Computed values

Within r2SCAN+rVV10, CsBa₂PaS₅ (space group Immm) is found to have an energy separation ΔE to the next valence band of 0.25 eV.
BaZnOTe (space group P3m1) was studied in r2SCAN+rVV10, where its energy separation ΔE to the next valence band equals 0.00 eV.
Within r2SCAN+rVV10, SrUSn2S6 (space group R3) is found to have an energy separation ΔE to the next valence band of 0.31 eV.
Sr₂CuAgP₂ (space group P6̄m2) was studied in r²SCAN, where its energy separation ΔE to the next valence band equals 0.00 eV.
Within r²SCAN, BaGa2GeS6 (space group P1) is found to have an energy separation ΔE to the next valence band of 0.11 eV.
NaTl₃Ce₂S₆ (space group C2/m) was studied in r2SCAN+rVV10, where its energy separation ΔE to the next valence band equals 0.37 eV.
Within r²SCAN, NaLiTi3O7 (space group Fmmm) is found to have an energy separation ΔE to the next valence band of 0.03 eV.
RbErMgCl₆ (space group P3̄1c) was studied in r2SCAN+rVV10, where its energy separation ΔE to the next valence band equals 0.00 eV.
Within r²SCAN, LiErP₄O₁₂ (space group C2/c) is found to have an energy separation ΔE to the next valence band of 0.00 eV.
TlAgZrCl₆ (space group P3̄1c) was studied in r2SCAN+rVV10, where its energy separation ΔE to the next valence band equals 0.03 eV.
RbLi₂F₃ (space group I4/mmm) was studied in r²SCAN, where its energy separation ΔE to the next valence band equals 0.00 eV.
Within r2SCAN+rVV10, Rb₂LaYSe₄ (space group P2/m) is found to have an energy separation ΔE to the next valence band of 0.00 eV.
C₁₄H₂₀Br₂O₂ (space group P2₁/c) was studied in r2SCAN+rVV10, where its energy separation ΔE to the next valence band equals 0.00 eV.
C₁₁H₁₃BrO₂Se (space group Cc) was studied in r2SCAN+rVV10, where its energy separation ΔE to the next valence band equals 0.00 eV.
Within r2SCAN+rVV10, KCuMgSe₂ (space group P2/c) is found to have an energy separation ΔE to the next valence band of 0.08 eV.
double perovskite Cs₂AgAsBr₆ was studied in r2SCAN+rVV10, where its energy separation ΔE to the next valence band equals 0.77 eV.
Within r²SCAN, Li₂BaPa₂O₇ (space group I4/mmm) is found to have an energy separation ΔE to the next valence band of 0.00 eV.
Within r2SCAN+rVV10, SrAg2Br4 (space group C2/m) is found to have an energy separation ΔE to the next valence band of 0.02 eV.
Within r2SCAN+rVV10, C₉H₁₂N₂O₅ (space group P2₁) is found to have an energy separation ΔE to the next valence band of 0.00 eV.
Within r2SCAN+rVV10, CsLaTeS (space group R3m) is found to have an energy separation ΔE to the next valence band of 0.00 eV.
Within r2SCAN+rVV10, RbTiSeS2 (space group P-1) is found to have an energy separation ΔE to the next valence band of 0.60 eV.
Within r2SCAN+rVV10, WMoTe₃Se (space group P3m1) is found to have an energy separation ΔE to the next valence band of 0.10 eV.
Within r2SCAN+rVV10, K₃TlBr₆ (space group P2₁/c) is found to have an energy separation ΔE to the next valence band of 0.00 eV.
Pb2ZrTiO6 (space group R3) was studied in r²SCAN, where its energy separation ΔE to the next valence band equals 0.00 eV.